Simulation summary

[rSCAN] zinc-blende SiGe (F-43m), Au substituting for Si, 25% Au: calculated gap between filled and empty levels = 0.000 eV
[MS0] Mn3Al9Si (P63/mmc): calculated gap between filled and empty levels = 0.000 eV
[r2SCAN] In6P4AsSb (#156), Ge at the As position (Ge_As), 1 in 4 (remark: doubtful: the moment doesn't fit the electron count, so bands are partly filled on this k-mesh): calculated gap between filled and empty levels = 0.000 eV
[r2SCAN] ordered Ga0.5Al0.5As0.75Sb0.25 (#8), Ge at the Sb position (Ge_Sb) (site 2 of 2), 1 in 6: calculated gap between filled and empty levels = 0.000 eV, calculated widest gap near the Fermi level = 0.313 eV
[BEEF-vdW] CaMn2NAs (#63): calculated gap between filled and empty levels = 0.082 eV
[PBEsol] RuAl2 (Fddd), Tl substituting for Al, 6.25% Tl: calculated gap between filled and empty levels = 0.031 eV
[HSE06+D3(BJ)] kawazulite (Bi2Te2Se), Cd at the Bi position (Cd_Bi), 1 in 14: calculated gap between filled and empty levels = 0.000 eV
[LDA] chalcopyrite ZnGeAs2, Bi at the As position (Bi_As), 1 in 16: calculated gap between filled and empty levels = 0.031 eV